clean Cu(111) single-crystal surface, ordered monolayer of the phosphonic acid C6H7O3P (R-PO(OH)2 → RPO3H* + ½ H2, R = phenyl); BEEF-vdW on rev-vdW-DF2 geometries (remark: not checked against measurements; a small difference, which magnifies errors); energy change per molecule added on taking the packing density from 3.64 to 4.55 per nm² (negative if energy is released) -0.8 eV; energy change per molecule added on taking the packing density from 4.55 to 5.21 per nm² (negative if energy is released) 3.9 eV